First-principles data

compound & symmetry & case & theory & remark & highest optical phonon frequency at Γ [cm⁻¹] \\
\hline
HfMgSb2Ti2 & I4mm & - & SevenNet-0 (machine-learned potential) & without LO-TO splitting & 214 \\
Sn4Si2TeSe & P-6m2 & - & PET-MAD-S 1.6 (machine-learned potential) & without LO-TO splitting & 227 \\
HfMgO4Zn & Imma & - & MACE-MPA-0 (machine-learned potential) & without LO-TO splitting & 654 \\
Rb2GeSe2O8 & R-3m & - & SevenNet-l3i5 (machine-learned potential) & without LO-TO splitting & 918 \\
Ni9AlSn2 & P4/mmm & - & MACE-MPA-0 (machine-learned potential) & without LO-TO splitting & 294 \\
Pt3PdGe4 & Pm & - & PET-OMat-S (machine-learned potential) & without LO-TO splitting & 237 \\
ordered Ge0.5Si0.5O2 & Cmmm & - & DFT-r2SCAN & without LO-TO splitting & 906 \\
Ag3BrI2 & Imm2 & - & DFT-PBEsol & without LO-TO splitting & 135 \\
HfTaGe & I4/mmm & - & PET-OMat-S (machine-learned potential) & without LO-TO splitting & 228 \\
AlO6Pb2Ta & Fm-3m & - & DFT-PBEsol & without LO-TO splitting & 823 \\
Y2Ni4AlSi3 & P-4m2 & - & PET-OMat-S (machine-learned potential) & without LO-TO splitting & 358 \\
C4H12Br6O4Ta2 & P-1 & at 1.5 GPa & r2SCAN+D3(BJ) & without LO-TO splitting & 3186 \\